compound & symmetry & case & theory & remark & isotropic ⁷Li hyperfine coupling a [MHz] & axial ⁷Li hyperfine coupling b (A∥ = a + 2b) [MHz] & quadrupole coupling eQVzz/h of ⁷Li [MHz] & net spin on the atom (in its Voronoi cell) [electrons] \\
\hline
GaN & - & lithium on the gallium site, charge 0, spin 1, about Cs symmetry, nucleus: Li with 4 N at 1.91 to 2.33 Å, part of the defect, 2.25 Å from the atom with the most spin & PBEsol on HSE06 geometries & - & -4.85 & -0.70 & 0.31 & 0.038 \\
bixbyite In2O3 & Ia-3 & Li on In's site, charge -1, spin 1/2, on the In site with 6 O at a mean 2.19 Å, about C1 symmetry, nucleus: Li with 3 O at 1.92 to 2.33 Å, part of the defect, 2.78 Å from the atom with the most spin & DFT-HSE06 & this charge is never the stable one & -1.76 & 1.37 & -0.14 & -0.001 \\
ZnGaInO4 & No. 10 & pair made of a hydrogen interstitial and lithium on the zinc site, Ga and Zn ordered in rows, charge +1, spin 1/2, about C1 symmetry, nucleus: Li with 1 H at 1.82 Å and 5 O at 1.85 to 2.21 Å, part of the defect, 2.01 Å from the atom with the most spin & r2SCAN on HSE06 geometries & - & -2.68 & 1.73 & -0.19 & -0.005 \\
monoclinic HfO2 & No. 14 & lithium interstitial, charge 0, spin 1/2, about C1 symmetry, nucleus: Li with 5 O at 1.82 to 2.11 Å and 2 Hf at 2.43 to 2.60 Å, part of the defect, 2.43 Å from the atom with the most spin & DD-PBE0 on HSE06 geometries & this charge is never the stable one & 0.55 & 0.79 & -0.29 & 0.008 \\